DFT results

We ran rMS-RPBEl on a neutral Ga vacancy in Mg3PdGa2Al3 (P31m) (27-atom cell) and found that its electronic DOS in a window of about ±0.4 eV centered on the Fermi energy is 0.361 states/eV per atom.